Computed values

r²SCAN+rVV10 run on triclinic C₁₂H₈F₃N₃O (P1̄) finished: hole mass (at 2° from a) = 3.5 m_e, hole mass (at 28° from [01−1]) = 22 m_e